Calculated properties

CsCl-type thallium(I) bromide by PW91 -> hole effective mass mh* harmonically averaged over directions 0.315 m_0; vs observed: hole mass 0.7 m_e (cubic, polaron)